Simulation summary

With r2SCAN, we obtain for orthorhombic CaMg3O4 (Pmmm) (temp. 300 K) a frequency below which heat is carried (50%) of 112 cm-1 and a frequency below which heat is carried (90%) of 346 cm-1.